Calculated properties

| Formula | Symmetry | Method | Result |
|---|---|---|---|
| Ca2Zn3Al5 | P-4m2 | r2SCAN meta-GGA | shortest Zn–Al bond length 2.50 Å; Zn–Zn nearest-neighbor distance 2.58 Å; Al–Al nearest-neighbor distance 2.67 Å; shortest Ca–Zn bond length 3.16 Å |
| Zr2CBi | R3m | r2SCAN meta-GGA | interband ε_2 at 0.5 eV 58; interband ε_2 at 0.75 eV 38; interband ε_2 at 1 eV 28; interband ε_2 at 1.25 eV 22; interband ε_2 at 1.5 eV 17; interband ε_2 at 2 eV 17 |
| V4Mo4Cr | I4/mmm | r2SCAN meta-GGA | V atomic magnetic moment μ(V) 0.44 Bohr magnetons; Mo atomic magnetic moment μ(Mo) -0.09 Bohr magnetons; Cr atomic magnetic moment μ(Cr) -1.47 Bohr magnetons |
| Ni3Bi2Se2 | C2/m | r2SCAN meta-GGA | unscreened Drude plasma frequency ħω_p 3.61 eV; minimum unscreened plasma energy over polarizations 3.10 eV; energy of the lowest-lying plasmon 18.57 eV; solar energy absorption of an opaque layer 45 %; visible light transmittance of a 10 nm film 25 %; hyperbolic spectral bandwidth Δ(ħω) 0.00 eV |
| MnSb4Se7 | Cm | r2SCAN+rVV10 | total magnetic moment per atom 0.0 μ_B/atom |
| BaWF7 | P2_1/m | r2SCAN+U | mean atoms-in-molecules (AIM) basin volume for Ba 23.5 Å^3; mean atoms-in-molecules (AIM) basin volume for W 9.4 Å^3; mean atoms-in-molecules (AIM) basin volume for F 13.8 Å^3 |
| ZrTi3As2P2 | P3m1 | r2SCAN meta-GGA | E_f -1.3 eV atom⁻¹ |
| In3GaBi2 | Pmc21 | r2SCAN+rVV10 | interband ε_2 at 0.5 eV 138; interband ε_2 at 0.75 eV 94; interband ε_2 at 1 eV 81; interband ε_2 at 1.25 eV 63; interband ε_2 at 1.5 eV 54; interband ε_2 at 2 eV 29 |
| Ni2MnSnO6 | R3 | r2SCAN+U | dE_g/dP 14.1 meV/GPa; calculated change in band gap per unit volumetric strain -2.92 eV; calculated logarithmic volume derivative of the minimum direct bandgap -3.25 eV; logarithmic volume derivative of the magnetic moment 0.40; bulk modulus under hydrostatic loading 206 GPa |
| Na2PbNiCl6 | R3 | r2SCAN+U+rVV10 | electron effective mass in the ab plane 34 mₑ |
| MgRu2Ga2 | P4/mbm | r2SCAN meta-GGA | shortest Ru–Ga bond length 2.52 Å; shortest Mg–Ga bond length 2.69 Å |
| Tl2PbGe2S6 | C2/c | r2SCAN+rVV10 | E_f -0.5 eV atom⁻¹ |
| LaPdAl | Pbcm | r2SCAN meta-GGA | ω_p 2.93 eV; root-mean-square Fermi velocity 3.08 ×10⁵ m/s; ρ_0 × λ 19.2 ×10⁻¹⁶ Ω m²; lowest Drude plasma frequency 2.52 eV; ω_p,max 3.34 eV; product of resistivity and electron mean free path along the most favourable axis 15.1 ×10⁻¹⁶ Ω m² |
| NiPd4Pt | C2/m | r2SCAN+SOC | magnetocrystalline anisotropy coefficient 2.14 MJ/m³; magneto-crystalline anisotropy energy E_MCA 1.2 meV per magnetic atom; magnetocrystalline anisotropy field μ₀H_A 15 T; magnetic hardness parameter 4.59; theoretical maximum energy product 25 kJ/m³; magnetic polarization J (spin only) 0.36 T |
| CuP2Se6 | C2/c | r2SCAN+rVV10 | avg. Bader charge (Cu) 0.46 e; avg. Bader charge (P) 0.48 e; avg. Bader charge (Se) -0.24 e |
| La3Pt2Si4 | C2/m | r2SCAN meta-GGA | Si 3p orbital occupancy per atom 2.9; occupied Si 3p band center relative to the Fermi level -2.93 eV |
| Y6PTe3S2 | C2/m | r2SCAN+rVV10 | shear modulus 48.6 GPa; Young's modulus 121 GPa; Poisson's coefficient ν 0.25; density 5.58 g/cm3; bulk modulus under hydrostatic loading 79.8 GPa; universal elastic anisotropy index 1.0 |
| LaNi2SnSb | P4/nmm | r2SCAN meta-GGA | volume 20 Å³ per atom |
| Cs4TlCl6 | R-3 | r2SCAN+rVV10 | volume 37 Å³ per atom |
| LiEuAsS3 | P2_1/c | r2SCAN meta-GGA | density of states at the Fermi energy 0.18 per eV per atom |
| MgCrP2O7 | P-1 | r2SCAN+U | C11 213 GPa; C12 43.6 GPa; C13 31.7 GPa; C22 245 GPa; C23 18.1 GPa; C33 90.9 GPa |
| Y2Ru5InSi2 | P4/mbm | r2SCAN meta-GGA | interband ε_2 at 3 eV 16; interband ε_2 at 5 eV 9.9 |
| ScSbSe | P4/nmm | r2SCAN meta-GGA | shear modulus 40.1 GPa; Young's modulus 98.4 GPa; Poisson's coefficient ν 0.23; density 5.58 g/cm3; bulk modulus under hydrostatic loading 59.3 GPa; universal elastic anisotropy index 0.84 |
| MgCrN2 | P6_3/mmc | r2SCAN meta-GGA | E_f -0.8 eV atom⁻¹ |